Computed values

Q: What does r2SCAN meta-GGA give for intermetallic CoCuSn₂ [No. 119]?
A: The total magnetic moment per atom is 0.4 Bohr magnetons per atom.

Task: estimate the DFT (PBEsol) result for intermetallic ScRhNiLi [No. 216] (in the ScRhNiZn lattice).
Answer: total magnetic moment per atom 0.0 Bohr magnetons per atom

Task: estimate the r2SCAN meta-GGA result for strontium iridium nickel oxide (Sr₂IrNiO₆) [No. 225].
Answer: total magnetic moment per atom 0.5 Bohr magnetons per atom

Q: What does HISS give for Fe3PdC [Pm-3m]?
A: The total magnetic moment per atom is 2.0 Bohr magnetons per atom.

Q: What does r2SCAN+SOC give for intermetallic CrMn₂Ga [No. 225] (+1.2% biaxial strain parallel to (001)) (remark: doubtful: the run may have ended in a false, metastable or unconverged electronic or spin state)?
A: The total magnetic moment per atom is 2.9 Bohr magnetons per atom.

Task: estimate the SCAN+rVV10 result for barium iridium zinc oxide (Ba₂IrZnO₆) [No. 225] (-1% biaxial strain parallel to (001)) (remark: not the ground state).
Answer: total magnetic moment per atom 0.3 Bohr magnetons per atom

Q: What does DFT-LDA give for intermetallic MnSn [No. 198]?
A: The total magnetic moment per atom is 1.6 Bohr magnetons per atom.

Task: estimate the HSEsol result for intermetallic TiAu₅ [No. 65] (external pressure of 5 GPa).
Answer: total magnetic moment per atom 0.2 Bohr magnetons per atom

Task: estimate the DFT (PBEsol) result for cesium lithium manganese telluride (CsLiMnTe₂) [No. 119] (-1.6% biaxial strain parallel to (001)) (remark: not the ground state).
Answer: total magnetic moment per atom 1.0 Bohr magnetons per atom

Q: What does mTASK give for InFeB₂O₆ [No. 148] (remark: not the ground state)?
A: The total magnetic moment per atom is 0.5 Bohr magnetons per atom.

Task: estimate the r2SCAN meta-GGA result for platinum cobalt nickel silicide (PtCoNi₂Si₂) [No. 99] (in the PtPdNi₂Si₂ lattice).
Answer: total magnetic moment per atom 0.1 Bohr magnetons per atom

Q: What does vdW-DF-cx give for intermetallic CrCu₂Pd [No. 123] (in the CrPt₂Pd lattice)?
A: The total magnetic moment per atom is 1.0 Bohr magnetons per atom.

Q: What does HSE06 hybrid DFT give for L12 Pt₃Ni (+4.5% [110]/[001] shear strain) (remark: doubtful)?
A: The total magnetic moment per atom is 0.5 Bohr magnetons per atom.

Task: estimate the optB88-vdW result for Sr2MnPbTe4 [P2/m].
Answer: total magnetic moment per atom 0.6 Bohr magnetons per atom

Task: estimate the r2SCAN meta-GGA result for VH₄O₂BrCl [No. 8] (remark: not the ground state).
Answer: total magnetic moment per atom 0.3 Bohr magnetons per atom

Q: What does HSE06 hybrid DFT give for CuAgMnSiTe₄ [No. 82] (in the CuAgHgSiTe₄ lattice)?
A: The total magnetic moment per atom is 0.6 Bohr magnetons per atom.

Q: What does HSE06 hybrid DFT give for thallium erbium telluride (TlErTe₂) [No. 166] (remark: not the ground state; doubtful: the run may have ended in a false, metastable or unconverged electronic or spin state)?
A: The total magnetic moment per atom is 0.7 Bohr magnetons per atom.

Q: What does DD-PBE0 give for lithium ruthenium fluoride (LiRuF₆) [No. 149] (+3% biaxial strain parallel to (112̄0))?
A: The total magnetic moment per atom is 0.4 Bohr magnetons per atom.

Task: estimate the rVV10+SOC result for HfMoS₂Te₂ [No. 164] (remark: doubtful).
Answer: total magnetic moment per atom 0.0 Bohr magnetons per atom

Task: estimate the DFT (PBEsol) result for D019 WCo₃ (-2% biaxial strain parallel to (0001)).
Answer: total magnetic moment per atom 0.2 Bohr magnetons per atom

Q: What does DFT-LDA give for intermetallic CoCu₄Sn [No. 216] (remark: not the ground state; doubtful)?
A: The total magnetic moment per atom is 0.2 Bohr magnetons per atom.

Task: estimate the r2SCAN meta-GGA result for Eu2Cu2SiGe [P-6m2].
Answer: total magnetic moment per atom 2.2 Bohr magnetons per atom

Q: What does WC give for SrCo2As2 [I4/mmm]?
A: The total magnetic moment per atom is 0.2 Bohr magnetons per atom.

Task: estimate the TASK result for GdOF [No. 129].
Answer: total magnetic moment per atom 2.3 Bohr magnetons per atom

Task: estimate the PBEsol+SOC result for calcium chromium fluoride (CaCrF₆) [No. 148].
Answer: total magnetic moment per atom 0.2 Bohr magnetons per atom

Task: estimate the r2SCAN meta-GGA result for erbium rhodium platinum boride (ErRh₂PtB) [No. 123].
Answer: total magnetic moment per atom 0.6 Bohr magnetons per atom

Task: estimate the r2SCAN+SOC result for MgNiO2 [Pmmm].
Answer: total magnetic moment per atom 0.0 Bohr magnetons per atom

Q: What does r2SCAN+rVV10 give for Sr₂Cu₂NiO₂Se₂ [No. 139]?
A: The total magnetic moment per atom is 0.1 Bohr magnetons per atom.

Task: estimate the SCAN result for VSnS3Se [Pm].
Answer: total magnetic moment per atom 0.2 Bohr magnetons per atom

Task: estimate the DFT (PBEsol) result for intermetallic RuAg₄ [No. 166] (in the RuPt₄ lattice) (remark: doubtful).
Answer: total magnetic moment per atom 0.1 Bohr magnetons per atom

Task: estimate the optB86b-vdW+SOC result for MnRu2As [Fm-3m].
Answer: total magnetic moment per atom 1.0 Bohr magnetons per atom

Q: What does DFT (PBEsol) give for intermetallic Mn₃Pt [No. 221] (+1% biaxial strain parallel to (110)) (remark: doubtful)?
A: The total magnetic moment per atom is 0.3 Bohr magnetons per atom.